Computed values

Crystal & Space group & System & Theory & Formation energy E$_{f}$ [eV] \\
\hline
MnRuNiAl & F$\bar{4}$3m, #216 & neutral Al$_{\mathrm{Ru}}$ center, 32-atom cell, from the pure elements & r²SCAN+rVV10 & 0.4 \\